Calculated properties

Formula & System & Functional & Remark & Theoretical band gap of the undoped host [eV] \\
\hline
BAs (F-43m) with S on 3.12% of the As sites (1.1×10²¹ cm⁻³) & periodic array of neutral dopants, at the undoped r2SCAN lattice, no spin-orbit coupling & TASK on r2SCAN geometries & not checked against measurements & 1.574 \\
AlSb (F-43m) with 6.25% of the Sb atoms replaced by Ge (1.1×10²¹ cm⁻³) & periodic array of neutral dopants, at the undoped r2SCAN+rVV10 lattice, no spin-orbit coupling & TASK on r2SCAN geometries & not checked against measurements & 2.083 \\